crystal & case & theory & remark & segregation energy from the film's middle (negative if favorable) [eV per Be] \\
\hline
vacuum-separated HfO$_2$ ($\bar{1}$11) slab containing 6 cation layers and constructed from the monoclinic structure (space group P21/c) & 1 Hf of the outermost cation layer replaced by Be, with 1 O vacancy, per 44 Å² cell, no adsorbates & LDA on r2SCAN+rVV10 geometries & the same calculation in r2SCAN+rVV10 missed its lab check & -2.131 \\